Simulation summary

crystal & symmetry & case & method & remark & result \\
\hline
3C-silicon carbide & - & Zn(Si), 3C polytype, charge +1, spin 3/2, about Td symmetry, nucleus: C with 3 Si at 1.87 Å and 1 Zn at 2.07 Å, with the most spin, mean of 4 alike & r²SCAN on HSE06 geometries & - & net spin on the atom (in its Voronoi cell) 0.394 electrons \\
ferroelectric orthorhombic hafnium oxide & - & (La(Hf)–Ta(Hf)) defect complex, charge -1, spin 1/2, about C1 symmetry, nucleus: La with 8 O at 2.21 to 2.89 Å, part of the defect, 3.57 Å from the atom with the most spin & DFT-HSE06 & the electron may be partly the host's own & net spin on the atom (in its Voronoi cell) 0.013 electrons; net d spin on the atom (in its PAW sphere) 0.005 electrons; net f spin on the atom (in its PAW sphere) 0.004 electrons \\
HZO & Pc & (N(O)–Ti(Hf)) defect complex, polar orthorhombic phase, Hf and Zr in alternate (001) planes, charge 0, spin 1/2, on the O site with 2 Hf and 1 Zr at a mean 2.11 Å, about C1 symmetry, nucleus: Ti with 1 N at 1.94 Å and 6 O at 2.02 to 2.32 Å, part of the defect, 1.94 Å from the atom with the most spin & r²SCAN on HSE06 geometries & this charge is never the stable one & net spin on the atom (in its Voronoi cell) -0.020 electrons \\
carbon & Fd-3m & (S(C)–S(C)) defect complex, charge +1, spin 1/2, about C2h symmetry, nucleus: C with 3 C at 1.51 to 1.55 Å and 1 S at 1.73 Å, 1.73 Å from the atom with the most spin, mean of 4 alike & r²SCAN on HSE06 geometries & - & net spin on the atom (in its Voronoi cell) 0.090 electrons \\
cubic gallium arsenide & - & Fe(i), charge +2, spin 2, about C3v symmetry, nucleus: Fe with 4 As at 2.48 to 2.61 Å and 6 Ga at 2.86 to 3.00 Å, part of the defect and with the most spin & r²SCAN on HSE06 geometries & - & net spin on the atom (in its Voronoi cell) 3.196 electrons \\
hexagonal lanthanum oxide & P-3m1 & Ni(La), charge -2, spin 1/2, about C1 symmetry, nucleus: La with 7 O at 2.37 to 2.75 Å, 4.63 Å from the atom with the most spin & DD-PBE0 on HSE06 geometries & - & net spin on the atom (in its Voronoi cell) 0.003 electrons \\
diamond cubic silicon & - & (Au(Si)–Se(Si)) defect complex, charge 0, spin 1/2, about Cs symmetry, nucleus: Si with 4 Si at 2.36 to 2.37 Å, 3.79 Å from the atom with the most spin, mean of 2 alike & DD-PBE0 on HSE06 geometries & sensitive to the k-mesh & net spin on the atom (in its Voronoi cell) 0.044 electrons \\
β-Si3N4 & P63/m & Re on Si's site, charge +1, spin 1, about Cs symmetry, nucleus: Si with 4 N at 1.71 to 1.76 Å, 2.93 Å from the atom with the most spin & DD-PBE0 on HSE06 geometries & - & net spin on the atom (in its Voronoi cell) 0.012 electrons \\
monoclinic ZrO2 & P21/c & Al on Zr's site next to Ta on Zr's site, charge +1, spin 1/2, about C1 symmetry, nucleus: Ta with 7 O at 1.95 to 2.26 Å, part of the defect, 4.04 Å from the atom with the most spin & DD-PBE0 on HSE06 geometries & a lower, rearranged state exists & net spin on the atom (in its Voronoi cell) 0.000 electrons \\
zinc-blende indium phosphide & - & (Si(In)–H(i)) defect complex, charge +1, spin 1/2, about C3v symmetry, nucleus: P with 4 In at 2.55 to 2.56 Å, 8.67 Å from the atom with the most spin, mean of 3 alike & PBEsol on HSE06 geometries & this charge is never the stable one & net spin on the atom (in its Voronoi cell) 0.017 electrons \\
germanium-I & - & (C(Ge)–V(Ge)) defect complex, at the measured lattice, charge -1, spin 1/2, about Cs symmetry, nucleus: Ge with 4 Ge at 2.44 to 2.46 Å, 5.8 Å from the atom with the most spin, mean of 2 alike & DFT-HSE06 & sensitive to the k-mesh & net spin on the atom (in its Voronoi cell) 0.016 electrons; net s spin on the atom (in its PAW sphere) 0.001 electrons; net p spin on the atom (in its PAW sphere) 0.009 electrons \\
α-alumina & R-3c & (Cl(O)–Zn(Al)) defect complex, charge +1, spin 1/2, about C1 symmetry, nucleus: Cl with 3 Al at 2.14 to 2.25 Å and 1 Zn at 2.41 Å, part of the defect, 2.7 Å from the atom with the most spin & r²SCAN on HSE06 geometries & - & net spin on the atom (in its Voronoi cell) 0.008 electrons \\
zinc-blende GaP & F-43m & Zr on Ga's site, charge -1, spin 1, about Td symmetry, nucleus: P with 4 Ga at 2.35 to 2.36 Å, 9.74 Å from the atom with the most spin, mean of 12 alike & DD-PBE0 on HSE06 geometries & a mean over unlike nuclei or directions & net spin on the atom (in its Voronoi cell) 0.003 electrons \\
cubic yttrium oxide & - & Sn(Y), charge -2, spin 1/2, on the Y site with 6 O at a mean 2.28 Å, about C3 symmetry, nucleus: Y with 6 O at 2.25 to 2.32 Å, 5.9 Å from the atom with the most spin, mean of 3 alike & r²SCAN on HSE06 geometries & this charge is never the stable one & net spin on the atom (in its Voronoi cell) 0.001 electrons \\